orthorhombic Mn₆V₃Nb₂Ta (Cmmm) | MS2 (remark: doubtful: it includes the strain energy of another functional's geometry) | E_mix (ref. NbVMn₂ and TaVMn₂, both P4/mmm): 0.649 meV/atom